4H-SiC in P63mc, Ag on Si's site, 4H polytype, charge +1, spin 1, on the hexagonal site of Si, about C1 symmetry, nucleus: C with 4 Si at 1.88 to 1.89 Å, 2.9 Å from the atom with the most spin, mean of 2 alike by hybrid DFT (HSE06) -> isotropic ¹³C hyperfine coupling a 6.58 MHz, axial ¹³C hyperfine coupling b (A∥ = a + 2b) 2.12 MHz, net spin on the atom (in its Voronoi cell) 0.038 electrons, net s spin on the atom (in its PAW sphere) 0.003 electrons, net p spin on the atom (in its PAW sphere) 0.021 electrons